First-principles data

Mn3Fe7Co2Pd2 (space group No. 99); SevenNet-l3i5 (machine-learned potential) (remark: without LO-TO splitting); highest zone-center phonon frequency 342 cm-1
CoNiAl5 (space group No. 160); PET-OMat-S (machine-learned potential) (remark: without LO-TO splitting); highest zone-center phonon frequency 367 cm-1
C6H5IN2 (space group No. 2); rVV10 (remark: without LO-TO splitting); highest zone-center phonon frequency 3140 cm-1
Y3HfN4 (space group Cmmm); PET-OMAD-S (machine-learned potential) (remark: without LO-TO splitting); highest zone-center phonon frequency 602 cm-1